compound; space group; functional; ΔH_mix relative to SnS2 (I-42d) and SnSe2 (I-42d) [meV per atom]
ordered SnSe0.5S1.5; P1, no. 1; r²SCAN; 1.719